1. (0 1 0) monoclinic Ba₂Bi₂O₂Te₃ surface (No. 12), 8.7 Å thick film: optPBE-vdW (remark: doubtful: it includes the strain energy of another functional's geometry) surface energy 0.54 J/m²
2. (0 1 0) monoclinic SrPt₂In₂ surface (No. 12), 8.8 Å thick film: DFT-PBEsol surface energy 1.02 J/m²